First-principles data

| compound | space group | case | functional | remark | result |
|---|---|---|---|---|---|
| MgSiN2 (magnesium silicon nitride) | Pmc21 | - | hybrid DFT (HSE06) | - | complexity factor of the electrons in HSE06 1; electron mass in HSE06, in the lightest direction 0.30 mₑ; electron mass in HSE06, in the heaviest direction 0.51 mₑ; least vertical distance from the electrons' band to the next, near its edge, in HSE06 1.79 eV; assured complexity factor of the electrons in HSE06 1; assured density-of-states mass of the electrons in HSE06 0.39 mₑ |
| Mg2CdZn2S5 | Pm | carriers: holes | hybrid DFT (HSE06) | or more | hole mass in HSE06, in the heaviest direction 50 mₑ |
| Mo3SiAs3 | P63/m | interstitial H | r2SCAN+rVV10 | - | binding energy of one added H atom -0.37 eV; volume that one added H atom takes up 0.3 Å³; change of the cell's net moment with one H atom added 0.00 μB |
| CdAl2GeAs4 | I-4 | - | r2SCAN with spin-orbit coupling | - | split-off energy of the valence edge in r2SCAN 0.294 eV; spin splitting at the valence edge in r2SCAN 0.000 meV; linear coefficient of the valence edge's spin splitting in r2SCAN 0.03 eV Å; share of Rashba's pattern in the valence edge's spins in r2SCAN 0.00 %; spin splitting at the conduction edge in r2SCAN 0.000 meV |
| Ru3Al2Si | Cmmm | (131) surface | DFT (r2SCAN) | - | work function 4.74 eV |
| Cs6HfTeF8 | Fm-3m | (110) face | band alignment in G0W0 (on r2SCAN's bands) | about 1.5 eV more on a face of like energy; the crystal distorts in a learned potential | ionisation energy by G0W0 at the most stable face 3.31 eV; electron affinity by G0W0 -0.99 eV |
| GaV3O9 | C2/c | - | DFT (r2SCAN) | - | density 3.12 g/cm³; energy above competing phases 5 meV/atom; cohesive energy 5.67 eV/atom |
| V3Ru | Fm-3m | - | DFT (r2SCAN) | - | volume 13.1 Å³/atom |
| KPt5Ge2 | I4/mcm | - | DFT (r2SCAN) | - | volume 21.7 Å³/atom |
| MgIn2Se4 (magnesium indium selenide) | Imma | - | r2SCAN+rVV10 | - | volume 25.5 Å³/atom |
| KNaLa14Ge7Te8 | R3m | - | DFT (r2SCAN) | - | density 5.67 g/cm³; energy above competing phases 35 meV/atom; cohesive energy 4.74 eV/atom; states at Fermi level 0.08 per eV per atom |
| Lu3Ga5O12 (lutetium gallium garnet) | Ia-3d | (110) face | DFT (r2SCAN) | - | surface energy 2.03 J/m2 |
| Sr2Hf3N5 | P21/m | - | DFT (r2SCAN) | - | energy of formation -1.64 eV/atom |
| NaSbS2 (sodium antimony disulfide) | R-3m | - | r2SCAN+rVV10 | - | net moment 0.00 μB/atom |
| SnP2O6F2 | P-3 | (0001) face | DFT (r2SCAN) | - | surface energy 0.03 J/m2 |
| MnIr3Ga2 | Immm | - | DFT (r2SCAN) | - | energy of formation -0.50 eV/atom |